Formula & Symmetry & Case & Functional & Remark & Result \\
\hline
Cu2SbSn & Cmmm & - & LAK & - & density of states within about 0.2 eV of the Fermi energy 0.377 states/eV per atom; mean Fermi velocity ⟨vF⟩ 10.68 10⁵ m/s \\
AsCuNb6P & P-6 & under biaxial strain of +1.2% in the (0001) plane & r²SCAN+SOC & - & density of states within about 0.2 eV of the Fermi energy 0.841 states/eV per atom; E(ε) − E(0) 3.306 meV/atom; average in-plane stress (σxx + σyy)/2 (tensile > 0) 2.734 GPa \\
PdSrTl & P-62m & - & MS0 & - & average volume per atom 25.3 A^3/atom \\
Pb4STe3 & R-3m & R3m order with 25% unlike pairs & DFT (r2SCAN) & - & total energy with respect to the R-3m-ordered phase 0.073 meV/atom \\
Ca3InNSb2 & Immm & - & DFT (PBEsol) & - & calculated bandgap energy 0.00 eV \\
Al7AsP2Sb4 & R3m & - & PET-MAD-S 1.6 (machine-learned potential) & - & bulk modulus B 60 GPa \\
ZnHgSeTe & Pmm2 & - & DFT (PBEsol) & without LO-TO splitting & highest phonon wavenumber at q = 0 (without LO–TO splitting) 185 cm^-1 \\
Mg3PtAu2 & P4/mmm & - & DFT (r2SCAN) & - & average volume per atom 16.7 A^3/atom \\
Hf2Se4Te2Zr & Cm & - & r²SCAN+D3(BJ) & - & average volume per atom 27.3 A^3/atom \\
NiPdZn10 & Imm2 & +2.25% uniaxial strain along [010], other dimensions held & DFT (PBEsol) & - & density of states within about 0.4 eV of the Fermi energy 0.289 states/eV per atom; E(ε) − E(0) 4.253 meV/atom; uniaxial tensile stress (negative in compression) 4.351 GPa \\
AuSbTe2 & Cmmm & - & WC & - & E_form 0.04 eV atom⁻¹ \\
Lu4AlSiNO8 & P21/c & - & DFT (r2SCAN) & - & E_form -3.42 eV atom⁻¹ \\
N12P6SZn4 & I-43m & -4.5% [111] uniaxial strain & PBE0 & - & calculated bandgap energy 6.55 eV \\
Au4Ca2GaGe3 & P-4m2 & 4 GPa & DFT (r2SCAN) & - & average volume per atom 19.5 A^3/atom \\
F2NbO8Ti2V & Cm & - & DFT (PBEsol) & - & calculated smallest valence-to-conduction band gap at the same k-point 2.338 eV \\
FePd8 & I4/mmm & on the lattice of FeCo8 & DFT (r2SCAN) & - & magnetic moment per atom 0.63 μB/atom \\
FeO6RuSc2 & P4/mmm & - & optB86b-vdW+U+SOC & - & density of states within about 0.2 eV of the Fermi energy 0.381 states/eV per atom; maximum local spin moment 4.381 Bohr magnetons; magnitude of the largest atomic orbital magnetic moment 0.024 Bohr magnetons \\
PbMg2Se2Te & Immm & +0.75% uniaxial strain along [001] & DFT (r2SCAN) & - & hole effective mass mh* harmonically averaged over directions 0.152 m_e; E(ε) − E(0) 0.390 meV/atom; uniaxial tensile stress (negative in compression) 0.662 GPa \\
Sc3SbIn2F14 & Imm2 & at 10 GPa & DFT (r2SCAN) & - & lattice parameter a 6.495 Å; unit cell dimension b 8.058 Å; c 10.44 Å; density 4.571 g/cm³; average nearest-neighbor distance 2.104 Å; shortest F–neighbor distance in the first coordination shell 1.955 Å \\
TaW4MoAs6 & P3m1 & - & WC & - & density of states within about 0.4 eV of the Fermi energy 0.992 states/eV per atom \\
B3O15P3PbSr2 & C2 & - & DFT (PBEsol) & doubtful & electron effective mass m* 2.17 m_e \\
PrSeCl & P4/nmm & - & DFT (r2SCAN) & - & hole effective mass mh* harmonically averaged over directions 0.570 m_e; isotropic shear modulus μ (Hill approximation) 23.98 GPa; Hill-averaged Young's modulus 64.19 GPa; stiffness matrix element C11 89.62 GPa; stiffness matrix element C12 51.38 GPa; stiffness matrix element C13 46.70 GPa \\
Co2Ge3Hf3V & Amm2 & - & HSE12s+SOC & - & calculated bandgap energy 0.00 eV \\
Co2Pt2PdMn2Ni & C2/m & - & DFT (PBEsol) & - & magnetic moment per atom 1.39 μB/atom \\
LiNbO3-type ZnGeO3 & R3c & -2.4% biaxial strain in the (11-20) plane & DFT (LDA) & - & absorption edge at α = 10 μm⁻¹ 3.905 eV; reflectance at 589 nm 14.53 %; index of refraction n for 589 nm light 2.232; k at 589 nm 0.002; index of refraction n for 193 nm light 2.355; k at 193 nm 0.667 \\
HgPb6STe6 & R3m & - & DFT (PBEsol) & doubtful: the gap is so narrow that the bands may be inverted & hole effective mass mh* harmonically averaged over directions 0.275 m_e \\
MnAl2TiO6 & R3 & +0.5% biaxial strain in the (0001) plane & hybrid DFT (HSE06) & not the ground state & perpendicular strain ε⊥ along the (0001) normal -0.333 % \\
Fe5Ge & P-3m1 & - & SCAN & - & density of states within about 0.2 eV of the Fermi energy 0.601 states/eV per atom; spin polarization near the Fermi level -44.85 %; maximum local spin moment 2.683 Bohr magnetons \\
alpha-PbO2-type H2Mg & - & -1.6% [010] uniaxial strain & TM & - & calculated smallest valence-to-conduction band gap at the same k-point 3.834 eV \\
Ca2O8V3 & C2/m & under biaxial strain of +1.5% in the (001) plane, other dimensions fixed & HISS & - & magnetic moment per atom 0.23 μB/atom \\
tetragonal O7Ru2Sr3 & - & under biaxial strain of +1% in the (110) plane & DFT (r2SCAN) & - & density of states within about 0.4 eV of the Fermi energy 0.265 states/eV per atom; spin polarization near the Fermi level -82.71 %; maximum local spin moment 1.254 Bohr magnetons; E(ε) − E(0) 2.237 meV/atom; average in-plane stress (σxx + σyy)/2 (tensile > 0) 2.580 GPa \\
AgCuHf2K2Se6 & Amm2 & - & DFT (PBEsol) & - & average volume per atom 23.9 A^3/atom \\